Computed values

Q: What does DFT-r2SCAN give for a free-standing 2D crystal of RhPCl₂?
A: The cell parameter a is 3.483 Å and the distance between the outermost atomic planes is 4.646 Å.

Q: What does DFT-PBEsol give for La₂AlSi (Pmc2₁)?
A: The bulk modulus B is 60 GPa.

Q: What does DFT-HSE06 give for La₂Zr₂O₅Te₂(1 0 1) (I4/mmm) (4.1 Å thick film)?
A: The specific surface energy is 0.73 J/m².

Task: estimate the PET-OMat-S+D3(BJ) (machine-learned potential) result for a neutral native magnesium interstitial (Mgᵢ) in Mg₂OS (Pmmn) (32-atom supercell, referenced to the pure elements).
Answer: ΔEf 5.09 eV

Q: What does SOGGA give for LiYbPb(112̄0) (P6̄m2) (9.7 Å thick film) (remark: doubtful)?
A: The D(E) averaged from about 0.2 eV below to about 0.2 eV above EF is 0.515 states/eV per atom.

Q: What does DFT-HSE06 give for a free-standing 2D crystal of SiAs₂?
A: The ionisation energy is 5.78 eV.

Task: estimate the DFT-r2SCAN result for CaCo₂B₂N(1 0 0) (I4/mmm) (3.4 Å thick film).
Answer: theoretical E_gap 0.00 eV

Task: estimate the LAK result for Mg₆Y₆PdPtAg₂Al₂ (P6̄) (remark: doubtful: it includes the strain energy of another functional's geometry).
Answer: E_f -0.47 eV atom⁻¹

Q: What does DFT-r2SCAN give for titanium-site arsenic (As_Ti) in 1T-TiSe₂ (P3̄m1) (1 in every 9 substituted)?
A: The D(E) averaged from about 0.4 eV below to about 0.4 eV above EF is 0.247 states/eV per atom.

Task: estimate the DFT-PBEsol result for a neutral Co vacancy (next to 4 Fe, 2 Ni and 6 Pt) in Fe3Co2Pt3Ni4 (Pm) (24-atom cell, from the pure elements).
Answer: ΔEf 1.44 eV

Task: estimate the DFT-r2SCAN result for alpha-OsP₄(0 1 0) (18.7 Å thick film).
Answer: electron affinity (EA) 4.94 eV

Q: What does DFT-r2SCAN give for zinc-site copper (Cu_Zn) (site 1 of 4) in Ta₃MoZn₈ (P3m1) (1 in every 24 substituted)?
A: The substitution energy is 0.25 eV.

Task: estimate the DFT-r2SCAN result for a neutral Ca-on-Bi antisite in Ca5Bi3O12 (P-62m) (40-atom cell).
Answer: D(E) averaged from about 0.4 eV below to about 0.4 eV above EF 0.258 states/eV per atom

Task: estimate the PET-MAD-S 1.6 (machine-learned potential) result for PbGeTe₆ (P4/mmm).
Answer: mixing energy relative to PbTe₃ and GeTe₃ in the P4/mmm structure 16.55 meV atom⁻¹

Task: estimate the BEEF-vdW result for Ta8CoNi3Al12 (R-3m).
Answer: E_f -0.46 eV atom⁻¹

Q: What does TASK give for Fe₂Co₂Al (R3̄m)?
A: The D(E) averaged from about 0.2 eV below to about 0.2 eV above EF is 0.364 states/eV per atom, the DOS spin polarization near EF is -23.61 % and the maximum spin magnetic moment on a single atom is 2.829 μB.